{"formula": "stannous bromide", "sg": "P-3m1", "xc": "rev-vdW-DF2", "formation energy [eV/atom]": -1.01, "experiment": "SnBr2 (Pnma): formation enthalpy = -63.6 kcal/mol (single crystal, 298 K)"}
{"formula": "Al4GaSb5", "sg": "I-4", "xc": "GGA-PBEsol", "formation energy [eV/atom]": -0.11}
{"formula": "Fe7Re6", "sg": "R-3m", "xc": "mBEEF", "remark": "doubtful: it includes the strain energy of another functional's geometry", "formation energy [eV/atom]": 0.09}
{"formula": "Cu4ZnSn", "sg": "C2/m", "xc": "BEEF-vdW", "remark": "doubtful: it includes the strain energy of another functional's geometry", "formation energy [eV/atom]": 0.04}
{"formula": "Ti3NbRu3Co", "sg": "Amm2", "xc": "GGA-PBEsol", "formation energy [eV/atom]": -0.53}
{"formula": "calcium disulfide", "sg": "P-3m1", "xc": "r²SCAN", "remark": "doubtful: it includes the strain energy of another functional's geometry", "formation energy [eV/atom]": -0.78}
{"formula": "CaAg5AlGa", "sg": "Cmcm", "xc": "GGA-PBEsol", "formation energy [eV/atom]": -0.14}
{"formula": "TaAgGa2", "sg": "P4/mmm", "xc": "MS2", "formation energy [eV/atom]": -0.10}
{"formula": "La2MnIr3P4", "sg": "P-4m2", "xc": "GGA-PBEsol", "formation energy [eV/atom]": -1.05}
{"formula": "Ba2AgLiTe2F2", "sg": "P-4m2", "xc": "rSCAN", "remark": "doubtful: it includes the strain energy of another functional's geometry", "formation energy [eV/atom]": -2.37}
{"formula": "La12Pb3Al", "sg": "P4/mmm", "xc": "SG4", "remark": "doubtful: it includes the strain energy of another functional's geometry", "formation energy [eV/atom]": -0.35}
{"formula": "PdCu4Ag2In2", "sg": "C2/m", "xc": "SOGGA", "formation energy [eV/atom]": -0.07}